DFT results

Q: What does r²SCAN ΔSCF on r²SCAN+rVV10 geometries give for a Sn atom (in C6H18N3Sn; bonded to 3 N) of reacted Sn(NMe2)4 (split into C6H18N3Sn (on In) and C2H6N (on P)) on InP(110) (clean surface) (coverage 0.68 per nm²) (remark: not checked against measurements; other products may be lower)?
A: The core-level Sn 3d5/2 binding-energy shift relative to Sn bonded to 4 N in gaseous Sn(NMe2)4 is -0.93 eV, the initial-state part of the Sn 3d5/2 shift (relative to Sn bonded to 4 N in gaseous Sn(NMe2)4) is 0.33 eV and the final-state (screening) part of the Sn 3d5/2 shift (relative to Sn bonded to 4 N in gaseous Sn(NMe2)4) is -1.26 eV.